SiO2/4H-SiC(1-100) stack, Si atom (bonded to 3 O at 1.62 to 1.63 Å and 1 C at 1.87 Å; 0.5 Å into the amorphous SiO2 from the interface) in a stack by HSE (remark: one small model of the interface) => Si IAO charge (ground state) 1.65 e
SiO2/Si(110), Si atom (bonded to 3 O at 1.61 to 1.64 Å and 1 Si at 2.31 Å; 1.5 Å from the defect's centre; 2.1 Å into the amorphous SiO2 from the interface) at an O vacancy (charge 0; 2.5 Å into the amorphous SiO2 from the interface) in a stack by HSE (remark: one small model of the interface) => Si IAO charge (ground state) 1.38 e